First-principles data

formula, symmetry, case, functional, result, observed
HgNbO3, "I4_122, no. 98", -, "an independent-particle absorption spectrum (r2SCAN, shifted to HSE06's gap)", birefringence Δn at 589 nm 0.211; refractive index n (λ = 589 nm) 2.48; theoretical energy of the absorption threshold above the fundamental gap 0.01 eV, -
InI, "Pm-3m, no. 221", -, "an independent-particle absorption spectrum (r2SCAN+rVV10, shifted to HSE06's gap)", birefringence Δn at 589 nm 0.000; refractive index n (λ = 589 nm) 3.21; theoretical energy of the absorption threshold above the fundamental gap 0.44 eV, -
NaInTe2, "I4/mcm, no. 140", -, "an independent-particle absorption spectrum (r2SCAN+rVV10, shifted to HSE06's gap)", birefringence Δn at 589 nm 0.393; refractive index n (λ = 589 nm) 3.38; theoretical energy of the absorption threshold above the fundamental gap 1.00 eV, -
Zn4Al4Mo3O16, P63mc, -, "an independent-particle absorption spectrum (r2SCAN, shifted to HSE06's gap)", birefringence Δn at 589 nm 0.332; refractive index n (λ = 589 nm) 2.33; theoretical energy of the absorption threshold above the fundamental gap 0.06 eV, -
Cs3Sn2Br9, P63mc, -, "an independent-particle absorption spectrum (r2SCAN+rVV10, shifted to HSE06's gap)", birefringence Δn at 589 nm 0.289; refractive index n (λ = 589 nm) 1.87; theoretical energy of the absorption threshold above the fundamental gap 0.51 eV, -
Sn3I8Cl12, "C2, no. 5", -, "an independent-particle absorption spectrum (r2SCAN+rVV10, shifted to HSE06's gap)", birefringence Δn at 589 nm 1.837; refractive index n (λ = 589 nm) 2.96; theoretical energy of the absorption threshold above the fundamental gap 0.57 eV, -
BaSb2S4, "C2/m, no. 12", -, "an independent-particle absorption spectrum (r2SCAN+rVV10, shifted to HSE06's gap)", birefringence Δn at 589 nm 0.851; refractive index n (λ = 589 nm) 3.41; theoretical energy of the absorption threshold above the fundamental gap 0.21 eV, -
GaTeI, "Pmn2_1, no. 31", -, "an independent-particle absorption spectrum (r2SCAN+rVV10, shifted to HSE06's gap)", birefringence Δn at 589 nm 0.142; refractive index n (λ = 589 nm) 2.85; theoretical energy of the absorption threshold above the fundamental gap 0.31 eV, -
W4P4Se5S6, P3, -, "an independent-particle absorption spectrum (r2SCAN+rVV10, shifted to HSE06's gap)", birefringence Δn at 589 nm 0.696; refractive index n (λ = 589 nm) 3.33; theoretical energy of the absorption threshold above the fundamental gap 0.20 eV, -
Hg3SnF6, "Pa-3, no. 205", -, "an independent-particle absorption spectrum (r2SCAN, shifted to HSE06's gap)", birefringence Δn at 589 nm 0.000, -
RbCu2TaS4, "Pma2, no. 28", -, "an independent-particle absorption spectrum (r2SCAN, shifted to HSE06's gap)", birefringence Δn at 589 nm 0.270; refractive index n (λ = 589 nm) 2.30; theoretical energy of the absorption threshold above the fundamental gap 0.34 eV, -
Hg4BrF, "I4mm, no. 107", -, "an independent-particle absorption spectrum (r2SCAN+rVV10, shifted to HSE06's gap)", birefringence Δn at 589 nm 4.525; theoretical energy of the absorption threshold above the fundamental gap 0.02 eV, -
YAgS2, "Pnma, no. 62", -, "an independent-particle absorption spectrum (r2SCAN, shifted to HSE06's gap)", birefringence Δn at 589 nm 0.095; refractive index n (λ = 589 nm) 2.61; theoretical energy of the absorption threshold above the fundamental gap 0.15 eV, -
Nb2O2Cl3F, "C2, no. 5", -, "an independent-particle absorption spectrum (r2SCAN+rVV10, shifted to HSE06's gap)", birefringence Δn at 589 nm 0.656; refractive index n (λ = 589 nm) 2.35; theoretical energy of the absorption threshold above the fundamental gap 0.30 eV, -
Cs2Zn2AsP, P-6m2, -, "an independent-particle absorption spectrum (r2SCAN+rVV10, shifted to HSE06's gap)", birefringence Δn at 589 nm 1.030; refractive index n (λ = 589 nm) 3.26; theoretical energy of the absorption threshold above the fundamental gap 0.39 eV, -
ThTiBr4Cl4, "I-4, no. 82", -, "an independent-particle absorption spectrum (r2SCAN+rVV10, shifted to HSE06's gap)", birefringence Δn at 589 nm 0.067; refractive index n (λ = 589 nm) 2.08; theoretical energy of the absorption threshold above the fundamental gap 0.04 eV, -
In2(BF4)F, P-1, -, "an independent-particle absorption spectrum (r2SCAN, shifted to HSE06's gap)", birefringence Δn at 589 nm 0.133; refractive index n (λ = 589 nm) 1.96; theoretical energy of the absorption threshold above the fundamental gap 0.17 eV, -
Sr5Hg7Ti12O36, "Immm, no. 71", -, "an independent-particle absorption spectrum (r2SCAN, shifted to HSE06's gap)", birefringence Δn at 589 nm 0.038; refractive index n (λ = 589 nm) 2.59; theoretical energy of the absorption threshold above the fundamental gap 0.14 eV, -
Sr8Al12O21Te2, "Cm, no. 8", -, "an independent-particle absorption spectrum (r2SCAN, shifted to HSE06's gap)", birefringence Δn at 589 nm 0.166; refractive index n (λ = 589 nm) 1.98; theoretical energy of the absorption threshold above the fundamental gap 0.18 eV, -
Na2PdSe2, Cmc21, "gap: own, wavelength: 589, thickness: 500", r2SCAN, birefringence Δn at 589 nm 2.708, -
WSi2As2P2, R3m, -, "an independent-particle absorption spectrum (r2SCAN+rVV10, shifted to HSE06's gap)", birefringence Δn at 589 nm 0.341; refractive index n (λ = 589 nm) 3.97; theoretical energy of the absorption threshold above the fundamental gap 0.13 eV, -
Ba2OTe, P4/nmm, -, "an independent-particle absorption spectrum (r2SCAN+rVV10, shifted to HSE06's gap)", birefringence Δn at 589 nm 0.090; refractive index n (λ = 589 nm) 2.34; theoretical energy of the absorption threshold above the fundamental gap 0.23 eV, -
MgTi5Sb2O16, "Cmmm, no. 65", -, "an independent-particle absorption spectrum (r2SCAN, shifted to HSE06's gap)", birefringence Δn at 589 nm 0.206; refractive index n (λ = 589 nm) 2.31; theoretical energy of the absorption threshold above the fundamental gap 0.57 eV, -
Hg6TaTe4F9, R3, -, "an independent-particle absorption spectrum (r2SCAN, shifted to HSE06's gap)", birefringence Δn at 589 nm 0.011; refractive index n (λ = 589 nm) 2.10; theoretical energy of the absorption threshold above the fundamental gap 0.17 eV, -
NASICON-type NaTi2(AsO4)3, -, -, "an independent-particle absorption spectrum (r2SCAN, shifted to HSE06's gap)", birefringence Δn at 589 nm 0.002; refractive index n (λ = 589 nm) 1.88; theoretical energy of the absorption threshold above the fundamental gap 0.38 eV, -
CsCuZrSe3, "Cmcm, no. 63", "gap: own, wavelength: 589, thickness: 500", r2SCAN+rVV10, birefringence Δn at 589 nm 2.018, -
CsAg3S2, "C2/m, no. 12", -, "an independent-particle absorption spectrum (r2SCAN+rVV10, shifted to HSE06's gap)", birefringence Δn at 589 nm 0.193; refractive index n (λ = 589 nm) 2.77; theoretical energy of the absorption threshold above the fundamental gap 0.05 eV, -
K5InB6O12, "C2, no. 5", -, "an independent-particle absorption spectrum (r2SCAN, shifted to HSE06's gap)", birefringence Δn at 589 nm 0.097; refractive index n (λ = 589 nm) 1.67; theoretical energy of the absorption threshold above the fundamental gap 0.00 eV, -
BaCu2S2, I4/mmm, -, "an independent-particle absorption spectrum (r2SCAN+rVV10, shifted to HSE06's gap)", birefringence Δn at 589 nm 0.391; refractive index n (λ = 589 nm) 2.88; theoretical energy of the absorption threshold above the fundamental gap 0.00 eV, -
Mg2P2Se6, R-3, -, "an independent-particle absorption spectrum (r2SCAN+rVV10, shifted to HSE06's gap)", birefringence Δn at 589 nm 0.414; refractive index n (λ = 589 nm) 2.68; theoretical energy of the absorption threshold above the fundamental gap 0.42 eV, -
chalcopyrite AgGaSe2, "I-42d, no. 122", -, "an independent-particle absorption spectrum (r2SCAN+rVV10, shifted to HSE06's gap)", birefringence Δn at 589 nm 0.142; refractive index n (λ = 589 nm) 2.97; theoretical energy of the absorption threshold above the fundamental gap 0.15 eV, "size of the birefringence 0.0328 (ne < no), refractive index 2.57 (chalcopyrite)"
GeNb2O6, Cc, -, "an independent-particle absorption spectrum (r2SCAN, shifted to HSE06's gap)", birefringence Δn at 589 nm 0.215; refractive index n (λ = 589 nm) 2.52; theoretical energy of the absorption threshold above the fundamental gap 0.06 eV, -